DFT results

[r²SCAN+rVV10] terbium arsenide (100)/copper(I) sulfide (101) junction (remark: this method failed a lab check: work of separation): work of separation per unit area = 1.17 J m⁻²
[r²SCAN+rVV10] mercuric fluoride (100)/Cu2ZnGeTe4(001) junction: work of separation per unit area = 1.03 J m⁻², d_min (film–substrate) = 1.81 Å, interface dipole potential = 1.39 eV
[r²SCAN+rVV10] C2/c Bi2Se3O10(100) on F-43m InP(111)B: work of separation per unit area = 0.914 J m⁻², d_min (film–substrate) = 1.55 Å, interface dipole potential = -0.0336 eV
[r²SCAN+rVV10] lithium peroxide (0001)/rhombohedral molybdenum disulfide (0001) junction: work of separation per unit area = 0.414 J m⁻², d_min (film–substrate) = 2.80 Å, interface dipole potential = -1.24 eV
[r²SCAN+rVV10] yttrium fluorosulfide (10-10)/tetragonal barium titanate (110) junction: work of separation per unit area = 1.28 J m⁻², d_min (film–substrate) = 1.97 Å, interface dipole potential = 1.77 eV
[r²SCAN+rVV10] R3m InSe(0001) on P-3m1 SrMg2Sb2(0001): work of separation per unit area = 0.311 J m⁻², d_min (film–substrate) = 3.06 Å, interface dipole potential = 0.261 eV
[r²SCAN+rVV10] copper gallium diselenide (110)/gallium phosphide (110) junction: work of separation per unit area = 1.56 J m⁻², d_min (film–substrate) = 2.20 Å, interface dipole potential = -0.00144 eV
[r²SCAN+rVV10] P42/mnm MgF2(110) on P42/mnm MgH2(110): work of separation per unit area = 1.52 J m⁻², d_min (film–substrate) = 1.95 Å, interface dipole potential = 0.412 eV
[r²SCAN+rVV10] titanium nitride (100)/nickel(111) junction: work of separation per unit area = 2.49 J m⁻², d_min (film–substrate) = 2.05 Å, work function difference (TiN minus Ni) = -2.15 eV
[r²SCAN+rVV10] NdHg(110)/CaCd2As2(0001) junction (remark: this method failed a lab check: work of separation): work of separation per unit area = 1.49 J m⁻²
[r²SCAN+rVV10] Pm-3m SmRh(100) on Fm-3m KH(100) (remark: this method failed a lab check: work of separation): work of separation per unit area = 1.29 J m⁻²
[r²SCAN+rVV10] P63mc AlN(10-10) on R-3m CaGa2As2(10-14): work of separation per unit area = 1.19 J m⁻², d_min (film–substrate) = 2.00 Å, interface dipole potential = 0.210 eV